DFT results

At the rev-vdW-DF2//r2SCAN+rVV10 level, the reaction [C9H21NO3Si]H* + HfCl4 → [C9H21NO3Si]HfCl3* + HCl at a full inhibitor layer of (3-aminopropyl)triethoxysilane (bound by APTES → SiC9H22NO3* + H*; 1.7 per nm²) on amorphous Si3N4 with 4.3 NH2 and 4.3 NH per nm² (1.16 nm² cell) (remark: not checked against measurements; from a constrained structure, not a true saddle; its edge-sharing tetrahedra may be unusually reactive; one patch of a glass that a learned potential made; the products lie above the transition state; the reference layer relaxed to a lower form; the slab has a lower form) shows an apparent barrier (transition state vs. separated reactants) of -0.01 eV.